Computed values

Q: What does r2SCAN+rVV10 on r2SCAN geometries give for an interstitial Ru in organosilicate glass (SiCOH) with a methyl-to-Si ratio of 1 (in charge state +1, E_F = (E_VBM + E_CBM)/2, averaged over the most favourable site per cell) (remark: not checked against measurements; the glass is a bond-switching model)?
A: The formation energy in the Ru-rich limit (bulk Ru reference) is 5.02 eV and the formation energy with μ_Ru set to the energy of an isolated Ru atom is -1.65 eV.

Q: What does PBEsol on r2SCAN geometries give for Ag incorporated on the Al sublattice in Al2 Cu1 [I4/mcm] (rich conditions defined by equilibrium with the elemental solids or by vacancy formation energies falling to zero, other intermetallic or compound phases disregarded) (remark: not checked against measurements)?
A: The heat of solution of bulk silver at the Cu-rich limit is 0.29 eV and the heat of solution of bulk silver at the Al-rich limit is 0.55 eV.

Q: What does PBEsol on r2SCAN geometries give for Ni incorporated on the Ti sublattice in Si2 Ti1 [Fddd] (rich conditions defined by equilibrium with the elemental solids or by vacancy formation energies falling to zero, other intermetallic or compound phases disregarded) (remark: not checked against measurements)?
A: The heat of solution of bulk nickel at the Ti-rich limit is 2.08 eV and the heat of solution of bulk nickel at the Si-rich limit is 0.07 eV.

Q: What does PBEsol on r2SCAN geometries give for Na on a lattice site in Cu [Fm3̄m] (remark: not checked against measurements)?
A: The Na defect formation energy (reference: elemental bulk Na) is 1.70 eV.

Task: estimate the PBE0-D3(BJ) on r2SCAN+rVV10 geometries result for one Kr atom in a-SiOC (9 at.% C, H-free, Si₄₂C₁₀O₆₄ supercell) (at one cell's lowest site, centred 3.46 Å from the nearest atom of the undisturbed glass, closest contacts Kr to O 3.47 Å and Kr to O 3.61 Å) (remark: not checked against measurements; the glass is a bond-switching model).
Answer: solution energy (relative to the free gas, negative if bound) -0.35 eV

Task: estimate the PBEsol on r2SCAN geometries result for an interstitial Ga in organosilicate glass (SiCOH) with a methyl-to-Si ratio of 1 (in charge state +1, E_F = (E_VBM + E_CBM)/2, averaged over the most favourable site per cell) (remark: not checked against measurements; the glass is a bond-switching model).
Answer: formation energy in the Ga-rich limit (bulk Ga reference) 1.57 eV and formation energy with μ_Ga set to the energy of an isolated Ga atom -1.50 eV

Task: estimate the PBE0-D3(BJ) on r2SCAN+rVV10 geometries result for one Ar atom in fluorosilicate glass (SiOF) with 7% F (modelled as Si36F8O68) (at one cell's lowest site, centred 3.15 Å from the nearest atom of the undisturbed glass, closest contact Ar to F 3.17 Å) (remark: not checked against measurements; the glass is a bond-switching model).
Answer: solution energy (relative to the free gas, negative if bound) -0.24 eV

Q: What does DFT-r2SCAN give for an excess Al atom in non-crystalline Y₂O₃ (in charge state +1, E_F = (E_VBM + E_CBM)/2, averaged over the most favourable site per cell) (remark: not checked against measurements; a learned potential made the glass; charge or spin leaves the guest in some cells; the glass settled further in some cells)?
A: The formation energy in the Al-rich limit (bulk Al reference) is -0.92 eV and the formation energy with μ_Al set to the energy of an isolated Al atom is -4.50 eV.

Q: What does DFT-r2SCAN give for a Ru interstitial defect in N1 Ti1 [Fm3̄m] (remark: not checked against measurements)?
A: The Ru defect formation energy (reference: elemental bulk Ru) is 9.60 eV.

Task: estimate the r2SCAN+rVV10 result for one CO molecule in amorphous SiO2 (at one cell's lowest site, centred 3.26 Å from the nearest atom of the undisturbed glass, closest contact C to O 3.16 Å) (remark: not checked against measurements; a learned potential made the glass).
Answer: solution energy (relative to the free gas, negative if bound) -0.29 eV and solution-energy zero-point correction ΔE_ZPE 0.02 eV

Q: What does r2SCAN+rVV10 give for one Kr atom in amorphous porous organosilicate (SiCOH) with a 2:3 molar ratio of methyl groups to silicon (Si₂₇C₁₈O₄₅H₅₄ structural model) (deepest energy well in a single cell, centered 2.71 Å from the closest atom of the undisturbed matrix, with a closest contact of 3.07 Å between Kr and H) (remark: not checked against measurements; the glass is a bond-switching model)?
A: The solution energy (relative to the free gas, negative if bound) is -0.22 eV and the solution-energy zero-point correction ΔE_ZPE is 0.01 eV.

Task: estimate the PBE0-D3(BJ) on r2SCAN+rVV10 geometries result for one H2 molecule in hydrogenated amorphous SiC with 42 atomic percent hydrogen (simulated as Si₄₀C₄₄H₆₀) (lowest-energy site in one cell, centered 2.37 Å from the nearest atom of the pristine glass, shortest H–H contact 2.11 Å) (remark: not checked against measurements; the glass is a bond-switching model).
Answer: solution energy (relative to the free gas, negative if bound) -0.12 eV

Task: estimate the RPBE on r2SCAN geometries result for Pt incorporated on the Al sublattice in Al1 Ru1 [Pm3̄m] (rich conditions defined by equilibrium with the elemental solids or by vacancy formation energies falling to zero, other intermetallic or compound phases disregarded) (remark: not checked against measurements).
Answer: heat of solution of bulk platinum at the Ru-rich limit 0.46 eV and heat of solution of bulk platinum at the Al-rich limit 1.73 eV

Task: estimate the RPBE on r2SCAN geometries result for Pt incorporated on the Zr sublattice in N1 Zr1 [Fm3̄m] (rich conditions defined by equilibrium with the elemental solids or by vacancy formation energies falling to zero, other intermetallic or compound phases disregarded) (remark: not checked against measurements).
Answer: heat of solution of bulk platinum at the Zr-rich limit 4.58 eV and heat of solution of bulk platinum at the N-rich limit 2.61 eV

Task: estimate the PBEsol on rescaled r2SCAN geometries result for a Cl interstitial defect in Al1 Co1 [Pm3̄m] (most stable position, Cl coordination: 4 Co + 2 Al, Cl source: Cl₂(g)) (remark: not checked against measurements; run without spin, though r2SCAN would give the crystal moments; the small cell strains the interstitial, raising its energy).
Answer: heat of solution without zero-point correction 6.71 eV and ZPE-corrected solution energy (ZPE from r2SCAN) 6.77 eV

Task: estimate the DFT-r2SCAN result for Mn on Hf's site in HfN [Fm-3m] (remark: not checked against measurements).
Answer: E_sol(Mn), μ_Mn = E_bulk(Mn), μ_Hf = E_bulk(Hf) 1.96 eV

Task: estimate the r2SCAN+rVV10 result for one Kr atom in amorphous SiBCN with 8% H (modelled as Si28B24N54C8H10) (at one cell's lowest site, centred 2.99 Å from the nearest atom of the undisturbed glass, closest contact Kr to H 2.99 Å) (remark: not checked against measurements; the glass is a bond-switching model).
Answer: solution energy (relative to the free gas, negative if bound) -0.32 eV and solution-energy zero-point correction ΔE_ZPE 0.01 eV

Q: What does DFT-r2SCAN give for Al incorporated on the Nb sublattice in N1 Nb1 [P6̄m2] (remark: not checked against measurements)?
A: The E_sol(Al), μ_Al = E_bulk(Al), μ_Nb = E_bulk(Nb) is 2.76 eV.

Q: What does DFT-r2SCAN give for an extra Ir atom in amorphous Ti47N33O20 (relaxed from the largest voids, mean over sites) (remark: not checked against measurements; a learned potential made the glass)?
A: The formation energy in the Ir-rich limit (bulk Ir reference) is 1.19 eV.

Q: What does r2SCAN+rVV10 on r2SCAN geometries give for an extra Li atom in fluorosilicate glass (SiOF) with 7% F (in charge state +1, E_F = (E_VBM + E_CBM)/2, averaged over the most favourable site per cell) (remark: not checked against measurements; the glass is a bond-switching model)?
A: The formation energy in the Li-rich limit (bulk Li reference) is -2.01 eV and the formation energy with μ_Li set to the energy of an isolated Li atom is -3.64 eV.

Q: What does DFT-r2SCAN give for a single interstitial Cu atom in a-SiBCN:H with 8% H (in charge state +1, E_F = (E_VBM + E_CBM)/2, averaged over the most favourable site per cell) (remark: not checked against measurements; the glass is a bond-switching model; the guest binds to a flaw of the glass in some cells; the glass settled further in some cells)?
A: The formation energy in the Cu-rich limit (bulk Cu reference) is 0.75 eV and the formation energy with μ_Cu set to the energy of an isolated Cu atom is -3.15 eV.

Q: What does PBEsol on rescaled r2SCAN geometries give for F trapped at a vacancy of Ni in Al1 Ni1 [Pm3̄m] (relative to the defect-free crystal, F adjacent to 2 Al, HF as F source and H₂ as by-product, pure Ni as reservoir for the removed Ni) (remark: not checked against measurements)?
A: The heat of solution without zero-point correction is 2.08 eV and the ZPE-corrected solution energy (ZPE from r2SCAN) is 2.01 eV.

Q: What does HSE06 on r2SCAN geometries give for an excess Al atom in non-crystalline CaMgSi₂O₆ (in charge state +2, E_F = (E_VBM + E_CBM)/2, averaged over the most favourable site per cell) (remark: not checked against measurements; a learned potential made the glass; charge or spin leaves the guest in some cells)?
A: The formation energy with μ_Al set to the energy of an isolated Al atom is -4.59 eV.

Task: estimate the rev-vdW-DF2 on r2SCAN+rVV10 geometries result for one He atom in a-SiOCN containing 11 at.% H (Si₄₀O₄₀N₁₈C₁₀H₁₄ cell) (deepest energy well in a single cell, centered 3.01 Å from the closest atom of the undisturbed matrix, with a closest contact of 3.01 Å between He and H) (remark: not checked against measurements; the glass is a bond-switching model).
Answer: solution energy (relative to the free gas, negative if bound) -0.06 eV